{"formula": "alpha-cadmium diphosphide", "case": "(010) surface, 8.2-Å-thick slab", "xc": "r2SCAN meta-GGA", "γ_surf [J m-2]": 0.8}
{"formula": "orthorhombic scandium niobate (ScNbO₄)", "sg": "Pmn2₁", "case": "(100) surface, 6.8-Å-thick slab", "xc": "GGA-PBEsol", "conduction band minimum below the vacuum level [eV]": 3.7}